Computed values

When Ca substituting for Ti in C15 TiCo2 (Fd-3m) (1 in 8) is calculated with LDA, the average DOS within approximately ±0.4 eV of the Fermi level is 1.382 states/eV per atom.

We ran r2SCAN+SOC on a neutral hafnium monovacancy (V_Hf) (8-fold site) in Hf₂CoCu₃Al₂ (#156) (32-atom cell) and found that its average DOS within approximately ±0.4 eV of the Fermi level is 0.507 states/eV per atom.